{"formula": "a shorted capacitor of tetragonal (P42/nmc) Hf0.5Zr0.5O2 (100) between Ni(001) electrodes", "case": "8 cation planes thick, ordered alloy, clamped to the polar phase's lattice, pseudocubic indices, fourfold axis in the plane along the polar phase's long axis, fcc Ni strained to fit the film, abrupt single-domain model", "xc": "r2SCAN+rVV10", "remark": "not checked against measurements", "Pz(mid-film structure) − Pz(cubic fluorite) at zero field [μC cm⁻²]": 0.1, "electric displacement field (D) at the film midplane [μC cm⁻²]": 0.0, "out-of-plane lattice strain in the center of the film relative to bulk under the same in-plane strain [%]": 0.1}
{"formula": "OZn", "case": "C_O, M_tot = 3 μ_B at q = +1, M_tot = 2 μ_B at q = 0", "xc": "DD-r2SCAN", "remark": "one charge is never the lowest (negative U); such values missed their lab check", "0 K emission peak width (FWHM) for capture of a CBM electron by the +1 charge state [eV]": 0.40, "emission FWHM at 0 K for hole capture in charge state 0 [eV]": 0.39}
{"formula": "Ge", "case": "v_Ge–C_Ge center, energetically preferred configuration in each charge state", "xc": "HSE06", "formation energy relative to the unstrained crystal at -1.5% hydrostatic volume strain, charge -2, Fermi energy at the valence band edge [meV]": -231, "formation energy relative to the unstrained crystal at +1.5% hydrostatic volume strain, charge -2, Fermi energy at the valence band edge [meV]": 206, "strain-induced change in formation energy of the defect in charge state -2 with the Fermi level at the valence band maximum, most favourable orientation, (001) biaxial strain of -2% [meV]": -772, "strain-induced change in formation energy of the defect in charge state -2 with the Fermi level at the valence band maximum, most favourable orientation, (001) biaxial strain of +2% [meV]": -113, "formation energy at -1% strain under [110] uniaxial stress relative to the unstrained crystal, charge state -2, energetically most favourable orientation, Fermi level at the valence band maximum [meV]": -332, "formation energy at +1% strain under [110] uniaxial stress relative to the unstrained crystal, charge state -2, energetically most favourable orientation, Fermi level at the valence band maximum [meV]": -52}
{"formula": "non-crystalline In–Ga–Zn oxide with [In]:[Ga]:[Zn] = 1:1:4", "case": "hydroxyl's H at interstitial H (charge +1)", "xc": "LAK on r2SCAN geometries", "remark": "such values missed their lab check, which had only other elements; a learned potential made the glass; most sites include a lasting rearrangement of the glass", "size of the quadrupole coupling C_Q of ²H, mean over the 5 sites where its O is bonded to 3 Zn [MHz]": 0.237}
{"formula": "amorphous Si₃N₄ functionalized with NH₂ (4.3/nm²) and NH (4.3/nm²)", "case": "etch step (*N)3SiF + HF(g) + HF(g) → (*N)2SiF2 + *NH + HF(g) (HF breaking the Si-N back bond, with a second HF as the proton's relay), Si site, starting coordination 1 F (1.61 Å) + 3 N (1.74, 1.74, 1.75 Å), rupture of the 1.74 Å bond, lateral cell area 1.16 nm²", "xc": "rev-vdW-DF2//r2SCAN+rVV10", "remark": "not checked against measurements; a proton is already shared or passed in the adsorbed state; one patch of a glass that a learned potential made; one site of one small amorphous model; the surface is metastable, as it has a lower form", "simultaneous adsorption energy of both reactant molecules (below zero when bound) [eV]": -1.75}
{"formula": "H at an interstitial site near the interface between HfO₂/SiO₂ and strained Si₀.₇₅Ge₀.₂₅(001) (in-plane lattice parameter of Si)", "case": "1.4 Å into the amorphous SiO2 from interface 4, the lower (001) face of Si0.75Ge0.25 against SiO2, bonded to 1 Si at charge +1, bonded to 1 Si at charge -1", "xc": "TASK", "remark": "one site in one model; shallow levels aren't counted; its rebonding leaves an atom further out short of a bond", "most stable defect charge state with the Fermi energy at the valence-band maximum of Si₀.₇₅Ge₀.₂₅ [e]": 0.00, "stable defect charge state at EF = EC of Si₀.₇₅Ge₀.₂₅ [e]": -1}
{"formula": "non-crystalline In–Ga–Zn oxide with [In]:[Ga]:[Zn] = 2:3:1", "case": "O atom (bonded to 2 Ga and 1 Zn; 3.91 Å from the defect) at interstitial H (charge +1; as a hydroxyl; nearest metals Zn at 2.5 Å, Ga at 2.6 Å, In at 2.6 Å, In at 2.7 Å and In at 2.7 Å)", "xc": "r2SCAN", "remark": "such values missed their lab check; a learned potential made the glass", "NQCC C_Q for ¹⁷O [MHz]": 5.25, "ηQ": 0.50}
{"formula": "gallium zinc oxide (amorphous, 1 Ga per 1 Zn)", "case": "Ga atom (bonded to 5 O; 3.29 Å from the defect) at an O vacancy (charge +2; the missing O was bonded to 4 Zn; nearest metals Zn at 1.8 Å, Zn at 2.1 Å, Zn at 2.4 Å, Zn at 2.5 Å and Ga at 3.0 Å)", "xc": "LAK on r2SCAN geometries", "remark": "such values missed their lab check; a learned potential made the glass", "gallium-71 quadrupolar coupling C_Q [MHz]": 6.2}
{"formula": "non-crystalline In–Ga–Zn oxide with [In]:[Ga]:[Zn] = 1:4:1", "case": "O atom (bonded to 2 Ga and 1 Zn; 2.91 Å from the defect) at an O vacancy holding two H (charge 0; as two H on metals; the missing O was bonded to 3 Ga; nearest metals Ga at 2.1 Å, Ga at 2.3 Å, Ga at 2.9 Å, Zn at 3.0 Å and Ga at 3.2 Å)", "xc": "r2SCAN", "remark": "not checked against measurements; a learned potential made the glass; includes a lasting rearrangement of the glass; with the core hole its sign may differ", "initial-state ΔBE(O 1s) vs. the O mean in the defect-free film [eV]": 0.20, "initial-state O 1s core-level binding energy shift relative to the same atom in the defect-free structure [eV]": -0.12}
{"formula": "Rh_4 on hydroxylated monoclinic HfO₂(1̄11), terminal OH density 2.3 nm⁻², bridging OH density 2.3 nm⁻²", "case": "most stable structure located, not reacted with the substrate", "xc": "PBEsol", "remark": "the same calculation in r2SCAN+rVV10 missed its lab check; rests on an intact structure that is metastable against reacting with the surface", "excess energy per atom relative to the bulk metal [eV]": 2.40, "per-atom atomization energy of the supported cluster, to free atoms and the bare surface [eV]": 4.28, "fragmentation energy, N → 2 + 2 atoms, both fragments adsorbed [eV]": 2.34}
{"formula": "wurtzite GaN alloyed with Zn and Mo at 25% and 8.33% of the cation sites, respectively", "case": "unstressed, one Ga₃₂Zn₁₂Mo₄N₄₈ SQS, +P to −P along the lowest unconstrained path located, 48 f.u. switched", "xc": "HSE06 on r2SCAN+rVV10 geometries", "remark": "not checked against measurements; an electronic state is unsure; a structure has almost no gap, so the k-mesh may be too coarse", "energy barrier for polarization reversal [meV per formula unit]": 87.7}
{"formula": "Ru", "sg": "P6₃/mmc, #194", "case": "interstitial H paired with Ti substituting for Ru, 96-site supercell, pair separation 1.98 Å, 4 common host neighbors, H coordinated by 5 Ru", "xc": "r2SCAN", "minimum H-Ru distance [Å]": 1.92}
{"formula": "(101)-oriented alpha-cristobalite SiO₂ with 4.9 Q3 Si-OH surface sites per nm²", "case": "band of the O-H stretch of hydrogen-bonded OH bonded to Si (mixed with the O-H stretch of hydrogen-bonded OH bonded to Ge; the lower in wavenumber of 2 such; one mode per cell) at the reacting site before the step Ge-O-H* + Hf(NMe2)4 → Ge-O-Hf(NMe2)3* + HNMe2 (earlier: GeCl4 binds at O-H and loses Cl as HCl, then H2O replaces the grafted group's Cl with OH, releasing HCl (three times)), A_cell = 1.6 nm²", "xc": "r2SCAN+rVV10", "remark": "such values missed their lab check in r2SCAN+rVV10", "ν̃_harm [1/cm]": 3441, "ω_harm (D in place of H) [1/cm]": 2507}
{"formula": "amorphous ZrO₂ with one added Sn atom", "case": "in the +3 charge state, mean over the most stable site of each cell", "xc": "r2SCAN", "remark": "this method missed its lab check; a learned potential made the glass", "minimum interatomic distance to Sn [Å]": 2.06}
{"formula": "CoSi", "sg": "P2₁3, #198", "case": "freestanding nanowire (growth direction [100], diameter 0.78 nm), modeled as a periodic Co₁₀Si₁₀ cell of 20 atoms", "xc": "PBEsol on rescaled r2SCAN geometries", "remark": "functionals differ widely on its moments", "algebraically smallest magnetic moment on any atom (largest moment defined as positive) [μ_B]": -0.33, "sum of local magnetic moments per 20-atom cell [μ_B]": 0.07}
{"formula": "Ru(acac)2(CO) adsorbed on Al/Ru-terminated RuAl(110)", "case": "acac: acetylacetonate", "xc": "optB88-vdW//rev-vdW-DF2", "remark": "the same calculation in rev-vdW-DF2 missed its lab check", "formation energy w.r.t. Ru(s) + CH₄(g) + H₂O(g) + H₂(g) [eV]": 8.99}